Computed values

We ran DFT-r2SCAN on Si at the fcc Cu Σ9 (114)[1-10] symmetric tilt GB (1.08 nm² per solute atom) (remark: this method missed its lab check) and found that its E_seg,min (from a bulk Cu substitutional site, negative if bound) is -0.12 eV.